Calculated properties

Formula  Symmetry  System  Method  Remark  Result
scheelite-type KReO4  -  for T = 300 K  DFT-r2SCAN  -  κL along c 1.1 W/m-K
LiPbP3O9  P-1  for T = 300 K  DFT-r2SCAN  -  lattice thermal conductivity κL in the a direction 2.2 W/m-K
Pd(BF4)F  P4/n  at 300 K  DFT-r2SCAN  -  lattice thermal conductivity κL in the a direction 2.7 W/m-K; b-axis lattice thermal conductivity 2.7 W/m-K; κL along c 4.0 W/m-K
Ta3W(PO4)6  R3  for T = 300 K  r²SCAN+U  -  lattice thermal conductivity 1.7 W/m-K; isotopically pure lattice thermal conductivity 1.7 W/m-K; lattice contribution to the thermal conductivity with 100 nm grains 1.4 W/m-K; lattice thermal diffusivity 0.93 mm²/s; heat-capacity-weighted anharmonic linewidth (% of frequency) 2.3
Ca2ThSi8O20  I422  for T = 300 K  DFT-r2SCAN  -  lattice thermal conductivity κL in the a direction 1.7 W/m-K; b-axis lattice thermal conductivity 1.7 W/m-K; κL along c 1.6 W/m-K
K2CN2  C2/m  for T = 300 K  DFT-r2SCAN  -  lattice thermal conductivity κL in the a direction 3.4 W/m-K; b-axis lattice thermal conductivity 3.0 W/m-K; κL along c 3.6 W/m-K
Ba4Mg(CN2)4F2  P2_1/c  for T = 300 K  DFT-r2SCAN  -  lattice thermal conductivity 1.6 W/m-K; lattice thermal diffusivity 0.78 mm²/s; heat-capacity-weighted anharmonic linewidth (% of frequency) 3.5
LuP3O9  Cc  at 300 K  DFT-r2SCAN  -  lattice thermal conductivity κL in the a direction 1.3 W/m-K; b-axis lattice thermal conductivity 1.1 W/m-K; κL along c 1.4 W/m-K
Sr3Co(CN)3  P6_3/m  for T = 300 K  DFT-r2SCAN  -  lattice thermal conductivity κL in the a direction 2.1 W/m-K; b-axis lattice thermal conductivity 2.1 W/m-K; κL along c 4.3 W/m-K
ZnNiP4O12  C2/c  at 300 K  r²SCAN+U  -  lattice thermal conductivity κL in the a direction 2.1 W/m-K; b-axis lattice thermal conductivity 2.7 W/m-K; κL along c 2.1 W/m-K
Cu(HSeO3)2  P2_1/c  for T = 300 K  r²SCAN+rVV10  -  b-axis lattice thermal conductivity 3.1 W/m-K; κL along c 1.3 W/m-K
CaMg3(CO3)4  R32  for T = 600 K  DFT-r2SCAN  -  lattice thermal conductivity κL in the a direction 2.5 W/m-K; b-axis lattice thermal conductivity 2.5 W/m-K; κL along c 2.7 W/m-K
KZn(CO3)F  P-6c2  for T = 300 K  DFT-r2SCAN  -  lattice thermal conductivity κL in the a direction 1.3 W/m-K; b-axis lattice thermal conductivity 1.3 W/m-K; κL along c 2.2 W/m-K
La2P4O13  C2/c  for T = 300 K  DFT-r2SCAN  -  lattice thermal conductivity 2.3 W/m-K; isotopically pure lattice thermal conductivity 2.3 W/m-K; lattice contribution to the thermal conductivity with 100 nm grains 1.7 W/m-K; lattice thermal diffusivity 1.2 mm²/s; heat-capacity-weighted anharmonic linewidth (% of frequency) 2.0
Ba4MnSb3O12  Im-3m  for T = 600 K  r²SCAN+U  metallic, and in good metals electrons carry most of the heat; the lattice part leaves out scattering by electrons, so may be too high  lattice thermal conductivity 2.0 W/m-K; lattice contribution to the thermal conductivity with 100 nm grains 1.8 W/m-K; lattice thermal diffusivity 0.72 mm²/s; heat-capacity-weighted anharmonic linewidth (% of frequency) 7.3; four-phonon scattering as a percentage of all scattering of heat-carrying phonons 15
BSeF  P3m1  at 300 K  r²SCAN+rVV10  -  lattice thermal conductivity 18 W/m-K; lattice contribution to the thermal conductivity with 100 nm grains 9.1 W/m-K; heat-capacity-weighted anharmonic linewidth (% of frequency) 1.1